DFT results

| Crystal | Space group | Case | Theory | Result |
|---|---|---|---|---|
| Sc4MgAg3 | Pmmm | (012) surface | r²SCAN | γ_surf 1.34 J/m2 |
| ordered Ta₀.₅Nb₀.₅O₂ | I4₁/a | - | HSE | theoretical smallest direct gap 1.63 eV; theoretical Eg (with SOC) 1.45 eV; ρ 8.03 g/cm^3; energy relative to competing phases 55 meV/atom |
| Li3In2 | R-3m | - | optB86b-vdW | ρ 4.43 g/cm^3; energy relative to competing phases -10 meV/atom; DOS(EF) 0.22 per eV per atom |
| MnSr₂As₂ | Ibam | - | r2SCAN+rVV10 | average volume per atom 26.9 Å^3/atom |
| InZn₃AgS₅ | P1 | - | r²SCAN | elastic shear modulus 26 GPa; Young's modulus 69 GPa |
| hexagonal antiperovskite Ba₃SbN | P6₃/mmc | - | rev-vdW-DF2 | average volume per atom 32.4 Å^3/atom |
| Ca₃BO₃As | P6₃/mmc | - | HSE | theoretical energy gap 3.05 eV |
| ZnAlF₅·2H₂O | Imma | - | HSE | theoretical smallest direct gap 7.85 eV |
| GaCa₄Si₃ | Pmm2 | - | r²SCAN | current spin polarisation (positive for majority spin) 0.00 %; minimum plasma energy ħω_p over all directions 0.60 eV; largest principal value of the plasma frequency tensor 3.34 eV; resistivity scaling figure of merit ρ0 × λ 44.4 10⁻¹⁶ Ω m²; resistivity–mean free path product along the most favorable axis 23.4 10⁻¹⁶ Ω m²; resistivity × electron MFP, worst axis 513.2 10⁻¹⁶ Ω m² |
| Y5HfN5 | C2/m | element: N | a learned potential, harmonic, on a structure that the potential relaxed and DFT didn't | frequency of the softest zone-centre optic mode with a machine-learning interatomic potential (negative when imaginary) 94 cm⁻¹; ω_max(Γ) (MLIP, no LO-TO splitting) 507 cm⁻¹; lowest phonon frequency at cell-doubling wavevectors from a machine-learning potential (negative if imaginary) 72 cm⁻¹; frequency of the most unstable phonon mode with a machine-learned interatomic potential (negative, or 0 if all modes are stable) 0 cm⁻¹; MLIP maximum phonon frequency 528 cm⁻¹; first moment of the normalised phonon DOS from a machine-learned potential 291 cm⁻¹ |
| Mg7Pt2Au2 | I4/mmm | - | r2SCAN, from the optical spectrum | plasma frequency of the Drude term 6.28 eV |
| Hg₁₂Sb | Im3̄ | - | r²SCAN | formation energy from the elements 0.07 eV per atom |
| Ir₇Tm₄Ge₆ | Im3̄m | - | r²SCAN | formation energy from the elements -0.99 eV per atom |
| ZnCu₂SiSe₃S | P1 | - | r2SCAN+rVV10 | ρ 5.08 g/cm^3; energy relative to competing phases 4 meV/atom; cohesive energy (E_coh) 3.77 eV per atom |
| BeHgSe₂ | I4̄2d | - | PBEsol, with HSE06's band energies | ρ_acoustic/ρ_total for holes, to the nearest 5% 5 %; τm (holes) 20 fs; c-axis hole mobility (tetragonal, trigonal or hexagonal crystal) 54 cm2/V·s; mobility of holes along the most favourable axis, computed using full matrix elements 54 cm2/V·s; thermopower magnitude at a hole density of 10¹⁸ cm⁻³ from the same model 460 μV/K; hole density-of-states effective mass (HSE06 bands) 0.78 m₀ |
| CsHoTe2 | R-3m | - | r2SCAN+rVV10 | average volume per atom 38.3 Å^3/atom |